First-principles data

Compound, Space group, Theory, Calculated bandgap energy [eV]
Ce2Ta4C5, C2/m, DFT (r2SCAN), 0.0